## GaIn$_7$NSb$_7$ [Cm]
r²SCAN results
electronic density of states near the Fermi level (within about 0.4 eV): 0.141 states/eV per atom

## CuTi$_3$ [Pm$\bar{3}$n]
LDA (VWN) results
remark: doubtful: the average over energy may be far from the value at the Fermi level itself, and can even change the other way
electronic density of states near the Fermi level (within about 0.2 eV): 1.326 states/eV per atom

## CuCrNI [R3m], at 4 GPa
rev-vdW-DF2 results
remark: not the ground state
electronic density of states near the Fermi level (within about 0.2 eV): 0.596 states/eV per atom
Fermi-surface average of v$_F$: 2.281 10⁵ m/s
electron spin polarization in an energy window around E$_F$: 64.68 %
highest spin magnetic moment among all atomic sites: 2.920 μ_B

## Mo$_3$Ti$_2$ZrN$_6$ [P3m1]
r²SCAN results
electronic density of states near the Fermi level (within about 0.4 eV): 0.494 states/eV per atom

## AlGaInAs$_3$ [P3m1]
PET-MAD-S 1.6 (machine-learned potential) results
arithmetic mean of the Voigt and Reuss shear moduli: 34.16 GPa
VRH Young's modulus: 86.53 GPa
single-crystal elastic constant C11: 111.8 GPa
single-crystal elastic constant C12: 38.96 GPa
single-crystal elastic constant C13: 31.64 GPa
single-crystal elastic constant C33: 128.3 GPa

## HgMgI$_4$ [P$\bar{4}$m2], (001) biaxial strain, ε$_∥$ = +1.5%, ε$_⊥$ = 0
optB88-vdW results
E(ε) − E(0): 2.141 meV per atom
average in-plane stress (σ$_{xx}$ + σ$_{yy}$)/2 (tensile > 0): 0.539 GPa

## HfTiO4 [P-4m2]
GGA-PBEsol results
calculated band-gap energy: 2.35 eV
lab value: HfTiO4 (orthorhombic, Pbcn): optical gap 3.42 eV (film, as deposited, indirect allowed transition, XPS Hf:Ti 0.48:0.52, optical absorption)

## WHfO4 [Cmmm], +2.4% biaxial strain in the (001) plane, other dimensions held
LAK results
electronic density of states near the Fermi level (within about 0.2 eV): 0.750 states/eV per atom

## AlInCu$_2$O$_4$ [P2/m], (001) biaxial strain, ε$_∥$ = -2.4%, ε$_⊥$ = 0
HSE results
calculated band-gap energy: 2.53 eV

## HFeSe$_2$ [Pnnm]
GGA-PBE results
electronic density of states near the Fermi level (within about 0.2 eV): 0.398 states/eV per atom
electron spin polarization in an energy window around E$_F$: 8.01 %
highest spin magnetic moment among all atomic sites: 0.670 μ_B

## NiPdSi$_2$ [Pmn2$_1$], +2% axial strain in the [001] direction
DFT-LDA results
cell parameter a: 3.332 angstrom
lattice constant b: 5.337 angstrom
c-axis length: 5.900 angstrom
crystallographic density D$_x$: 7.006 g/cm³
mean NN distance: 2.325 angstrom
shortest Si–neighbor distance in the first coordination shell: 2.321 angstrom

## F6 Hg1 Pt1 [R-3m]
GGA-PBE results
remark: doubtful
direction-averaged hole mass m$_h$ (harmonic mean): 4.600 m₀